formula & functional & remark & result \\
\hline
reaction Mo(cyclo[C(CHCH3)CHCHCHCH])(EtCp)* → Mo(EtCp)* + cyclo[C(CHCH3)CHCHCHCH]* on Mo(110) & harmonic transition-state theory on optB88-vdW//rev-vdW-DF2 & the same calculation in rev-vdW-DF2 missed its lab check on barriers & 200 °C forward rate constant, log10(k/s⁻¹) 8.0; 300 °C forward rate constant, log10(k/s⁻¹) 9.0; 400 °C forward rate constant, log10(k/s⁻¹) 9.6; lg(k$_{rev}$/s⁻¹) at 300 °C, site-normalised, unit coverages 8.4 \\
the reaction C2H2* + O* → CHC* + OH* on Ru(10-11) & harmonic transition-state theory on optB88-vdW//rev-vdW-DF2 & the same calculation in rev-vdW-DF2 missed its lab check on barriers & log10 of the forward rate constant in s⁻¹ at 200 °C, per site at unit coverages 0.2; log10 of the forward rate constant in s⁻¹ at 300 °C, per site at unit coverages 2.5; log10 of the forward rate constant in s⁻¹ at 400 °C, per site at unit coverages 4.1; lg(k$_{rev}$/s⁻¹) at 300 °C, site-normalised, unit coverages 5.0 \\